Computed values

DFT (r2SCAN) run on W2O3(PO4)2 (Pnma) finished: r2SCAN band gap without spin-orbit coupling = 2.90 eV